Computed values

LaPt5 (P6/mmm) by DFT-PBEsol -> basal-plane resistivity due to electron-phonon scattering at 300 K 29.75 uOhm cm, phonon-limited resistivity along the c axis at 300 K 13.79 uOhm cm, EPC constant λ 0.429, electron mean free path (EMFP) at 300 K 5.226 nm